Calculated properties

formula, symmetry, functional, elastic constant C44 [GPa], Poisson's ratio (Hill average), longitudinal speed of sound in a polycrystal [km/s], transverse speed of sound in a polycrystal [km/s], elastic Debye temperature [K]
Al3 Co4 Ti1, #123, PET-OMat-S (machine-learned potential), 119.4, 0.306, 6.633, 3.505, 509.5